First-principles data

## melt-quenched amorphous InGaZnO$_4$ (quench rate 3 K/ps), O atom (bonded to 1 In and 2 Ga; 2.71 Å from the defect) at interstitial H (charge -1; as H on metal; nearest metals In at 1.8 Å, Ga at 2.1 Å, Ga at 2.6 Å, Ga at 2.8 Å and Ga at 2.8 Å)
DFT (r2SCAN) results
remark: such values missed their lab check; a learned potential made the glass; usually not the lowest form at this charge; includes a lasting rearrangement of the glass
C_Q (e²qQ/h) of ¹⁷O: 5.32 MHz
quadrupolar asymmetry: 0.35